Computed values

| formula | space group | case | functional | remark | result |
|---|---|---|---|---|---|
| bcc Mo(110) / 14.2 O atoms per nm² / bcc W(110) junction | - | stacking listed from the bottom, up to 0.3% strain, close-packed rows aligned | DFT (r2SCAN) | this method missed its lab check; an idealized interface | work of separation for the easiest cleavage plane 1.79 J/m2 |
| C (carbon) | Fd-3m | substitutional Re dopant, ground-state structure at each charge state q | DD-r2SCAN | - | relaxation volume in charge state 0 14.5 Å3; biaxial strain coefficient of the defect formation energy ((001) plane, tensile positive), lowest value over all orientations, charge state 0 -785 meV/%; largest (most positive or least negative) strain derivative of the formation energy among defect orientations, (001) biaxial tension, q = 0 -704 meV/%; minimum ∂E_form/∂ε over orientations, uniaxial tension along [110] with lateral relaxation, charge state 0 -388 meV/%; dE_f/dε for uniaxial stress ∥ [110] (ε > 0 in tension, q = 0, max. over orientations) -349 meV/% |